## Sr2MoAgO6 [C2/m]
r2SCAN meta-GGA results
mean distance from Sr to its 5 nearest neighbours: 2.547 Å